DFT results

vdW-DF-cx run on NbTaLi₂O₆ (R3̄) (remark: doubtful: it includes the strain energy of another functional's geometry) finished: E_f = -2.70 eV atom⁻¹
SCAN run on Ti₂CaSrO₆ (P4/mmm) (remark: doubtful: it includes the strain energy of another functional's geometry) finished: E_f = -3.51 eV atom⁻¹